Computed values

FePS3 (space group C2/m)
functional: PET-OMat-S (machine-learned potential)
remark: not the ground state; doubtful: it includes the strain energy of another functional's geometry
energy of formation: -0.2 eV/atom

monoclinic Ir3RuSi8 (space group C2/m, #12)
functional: PBE
energy of formation: -0.4 eV/atom